First-principles data

r²SCAN gives NbNi12Si3 (space group P4/mmm) a states at the Fermi level of 0.22 per eV per atom.

r²SCAN gives CaZrNbIr2 (space group I-4m2) a states at the Fermi level of 0.51 per eV per atom.

r²SCAN gives CaNi3P2 (space group C2/m) a states at the Fermi level of 0.54 per eV per atom.

r²SCAN predicts that SrCa3Ni (space group Pm-3m) has a states at the Fermi level of 0.51 per eV per atom.

r2SCAN+rVV10 predicts that K3Ag2PdCl9 (space group P-3m1) has a states at the Fermi level of 0.16 per eV per atom.

r²SCAN gives Pt5GaAl2 (space group Pbam) a states at the Fermi level of 0.32 per eV per atom.

r²SCAN gives La2ScNi9 (space group R-3m) a states at the Fermi level of 0.66 per eV per atom.

r²SCAN gives Cm2Tl3Pb3 (space group Pmmm) a states at the Fermi level of 0.52 per eV per atom.

r²SCAN gives Zr6FeNi (space group Amm2) a states at the Fermi level of 1.02 per eV per atom.

r²SCAN predicts that La5Ag4Ga (space group P4/mmm) has a states at the Fermi level of 0.76 per eV per atom.

r²SCAN predicts that Sc3AlGe2 (space group Immm) has a states at the Fermi level of 0.57 per eV per atom.

r2SCAN+rVV10 predicts that Hf2Te3 (space group P21/m) has a states at the Fermi level of 0.20 per eV per atom.

r²SCAN predicts that Mg2Pd2In (space group Immm) has a states at the Fermi level of 0.33 per eV per atom.

r²SCAN predicts that ScAl8 (space group I4/mmm) has a states at the Fermi level of 0.43 per eV per atom.

r²SCAN predicts that La5Sn2Si2 (space group Cmce) has a states at the Fermi level of 0.34 per eV per atom.

r²SCAN gives ScRh2Sn (space group P4/mmm) a states at the Fermi level of 0.43 per eV per atom.

r²SCAN gives BaPdAl3 (space group I4mm) a states at the Fermi level of 0.45 per eV per atom.

r²SCAN predicts that ordered SrMg0.5Zn2.5 (space group Cmcm) has a states at the Fermi level of 0.58 per eV per atom.

r²SCAN predicts that BaNi5Ge2 (space group Immm) has a states at the Fermi level of 0.63 per eV per atom.

r2SCAN+rVV10 gives Ta2S8I (space group I422) a states at the Fermi level of 0.070 per eV per atom.

r²SCAN predicts that ScAuAl (space group P-62m) has a states at the Fermi level of 0.40 per eV per atom.

r²SCAN predicts that NiRuSb4 (space group P2/m) has a states at the Fermi level of 0.21 per eV per atom.

r²SCAN gives Nb2Co3Ga2 (space group R3m) a states at the Fermi level of 0.23 per eV per atom.

r²SCAN gives CaZn3Si (space group Imma) a states at the Fermi level of 0.28 per eV per atom.